DFT results

crystal & symmetry & functional & remark & energy of mixing from AgZnInTe3 and AgZnInSe3 in the Cm structure [meV/atom] \\
\hline
AgZnInTe2Se & P1, triclinic & DFT (LDA) & doubtful: it includes the strain energy of another functional's geometry & 6.064 \\